DFT results

Task: estimate the DFT (r2SCAN) result for Zr2AgAl3 (R-3m).
Answer: resistivity times mean free path along worst axis 17.8 ×10⁻¹⁶ Ω m² and spin polarisation of current -6 %

Q: What does DFT (r2SCAN) give for YbPt2Si2 (I4/mmm)?
A: The resistivity times mean free path along worst axis is 12.2 ×10⁻¹⁶ Ω m².

Task: estimate the DFT (r2SCAN) result for La2Rh4IrB4 (Fmmm).
Answer: resistivity times mean free path along worst axis 47.8 ×10⁻¹⁶ Ω m²

Q: What does DFT (r2SCAN) give for Pd6CuAs (I4/mmm)?
A: The resistivity times mean free path along worst axis is 18.0 ×10⁻¹⁶ Ω m².

Q: What does DFT (r2SCAN) give for Ba2Pd6AuGe (C2/m)?
A: The resistivity times mean free path along worst axis is 35.9 ×10⁻¹⁶ Ω m².

Q: What does DFT (r2SCAN) give for Sr2Pd3AuGa4 (P-4m2)?
A: The resistivity times mean free path along worst axis is 24.9 ×10⁻¹⁶ Ω m².

Q: What does r2SCAN+U+rVV10 give for KAg2MoBr8 (P-1)?
A: The resistivity times mean free path along worst axis is 129 ×10⁻¹⁶ Ω m² and the spin polarisation of current is 17 %.

Q: What does DFT (r2SCAN) give for Ca3Cu4Ga2 (C2/m)?
A: The resistivity times mean free path along worst axis is 25.9 ×10⁻¹⁶ Ω m².

Q: What does DFT (r2SCAN) give for Ba3CaRh2O9 (C2/c)?
A: The resistivity times mean free path along worst axis is 127 ×10⁻¹⁶ Ω m² and the spin polarisation of current is -100 %.

Q: What does DFT (r2SCAN) give for TaMoGaC (P-6m2)?
A: The resistivity times mean free path along worst axis is 42.1 ×10⁻¹⁶ Ω m².

Q: What does DFT (r2SCAN) give for Sc4Ni2ZnGa (R-3m)?
A: The resistivity times mean free path along worst axis is 11.3 ×10⁻¹⁶ Ω m².

Q: What does DFT (r2SCAN) give for MnP-type palladium monosilicide?
A: The resistivity times mean free path along worst axis is 17.4 ×10⁻¹⁶ Ω m².